Calculated properties

r²SCAN+rVV10 run on pristine W(110) surface, reaction SiH2* → SiH* + H* (further dissociation; following SiH4 → SiH3* + H* and then SiH3* → SiH2* + H*; the grafted Si is bonded to four W of the surface), periodic surface cell, 1.13 nm² finished: q_B(reacting W, TS) = 0.09 e, q_B(reacting Si, TS) = 0.54 e, q_B(reacting H, TS) = -0.40 e